Computed values

Within HSE06, CuPbBi (F-43m, #216) is found to have a calculated bandgap of 0.00 eV.
CaBiS2Cl (C2/m, #12) was studied in HSE06, where its calculated bandgap equals 2.77 eV.
MgZn3Ge2O8 (R-3m, #166) was studied in HSE06, where its calculated bandgap equals 3.68 eV.
NbMo2VSi4 (Pmm2) was studied in HSE06, where its calculated bandgap equals 0.00 eV.
MgZnS2 (I-42d, #122) (at 3 GPa) was studied in HSE06, where its calculated bandgap equals 4.14 eV.
magnesium selenate (MgSeO4) (Cmcm, #63) was studied in MN12-SX, where its calculated bandgap equals 5.55 eV.
Within HSE06, Er3InC (Pm-3m, #221) (on the lattice of Er3InO) is found to have a calculated bandgap of 0.00 eV.
Au5InGe (P4/mmm, #123) was studied in PBEsol, where its calculated bandgap equals 0.00 eV.
Within vdW-DF-cx, BaSrHf3Se8 (Cm, #8) (on the lattice of BaSrHf3S8) is found to have a calculated bandgap of 0.93 eV.
BaGaSi (P4/nmm) was studied in HSE06, where its calculated bandgap equals 0.00 eV.
Within HSE06, Mo3Co2Ni (P-6m2) is found to have a calculated bandgap of 0.00 eV.
Within HSE06, Hf2NbAl (P4/mmm) (on the lattice of Hf2ZrAl) is found to have a calculated bandgap of 0.00 eV.
Sr2Ni2GaGe (P4mm, #99) was studied in optB86b-vdW, where its calculated bandgap equals 0.00 eV.
AgAl7 (C2/m, #12) (on the lattice of CuAl7) was studied in WC, where its calculated bandgap equals 0.00 eV.
Within HSEsol, LaTi2Ga2 (I4/mmm, #139) is found to have a calculated bandgap of 0.00 eV.
full-Heusler VMn2Si (at 7.5 GPa) was studied in HISS, where its calculated bandgap equals 0.00 eV.
Within r2SCAN, Be2Cd2HgTe5 (R3m, #160) is found to have a calculated bandgap of 0.88 eV.
BaPt2Cd (R-3m, #166) was studied in PBEsol, where its calculated bandgap equals 0.00 eV.
Sr3Lu4O9 (R3, #146) was studied in HSE06, where its calculated bandgap equals 4.98 eV.
Within HSE06, Co4NiAu (P4/mmm) is found to have a calculated bandgap of 0.00 eV.
ZrSn2S3Se3 (P3m1) (+1.5% uniaxial strain along [11-20]) was studied in rVV10, where its calculated bandgap equals 0.44 eV.
Ba4SbI4Cl (Immm, #71) was studied in HSE06, where its calculated bandgap equals 1.91 eV.
Within LDA, SrBi2O6 (P-31m, #162) (at 12 GPa) is found to have a calculated bandgap of 1.41 eV. Measurements on SrBi2O6 (P-31m) at ambient pressure find an optical gap of 2.0 eV (diffuse reflectance).
Hf8CN (Fm-3m, #225) (on the lattice of Ti8CN) was studied in HSE06, where its calculated bandgap equals 0.00 eV.